DFT results

At the PBEsol on r²SCAN geometries level, Ir migration by the interstitial mechanism in Ta [Im-3m] (remark: not checked against measurements; activation energies built on it missed their lab check) shows a migration barrier (in all three dimensions) of 0.10 eV.
According to RPBE, diffusion of the Ni self-interstitial along the coincidence interface of NiAl(110) with N-terminated wurtzite AlN(000-1) (commensurate 8:11 interface supercell, rotated 12.4°, AlN strained 3.7%/-2.7%) (remark: the same calculation in r2SCAN missed its lab check; an idealized interface; a path might leave an antisite behind; may depend on the cell's width) has a migration barrier (along [001]) of 1.82 eV, a migration barrier in the easiest direction minus the bulk's of 0.95 eV and a migration barrier in the easiest direction minus the bulk's, plus the segregation energy of -2.08 eV.
At the PBEsol on r²SCAN geometries level, cadmium hopping between interstitial positions in Ta2AlC [P63/mmc] (remark: not checked against measurements) shows a migration barrier (within the (001) plane) of 0.08 eV, a upper bound on the migration barrier (in all three dimensions) of 11.20 eV and a solution energy at the highest saddle (against bulk Cd) of 3.10 eV.
At the PBEsol on r²SCAN geometries level, calcium diffusion by exchange with a vacancy in RuTi [Pm-3m] (substitutional on the Ti site, paired with V_Ti) (remark: not checked against measurements; an upper bound; activation energies built on it missed their lab check) shows a migration barrier (in all three dimensions) of 2.59 eV and a top of the highest hop in which the guest moves (above the lowest guest-vacancy pair) of 1.43 eV.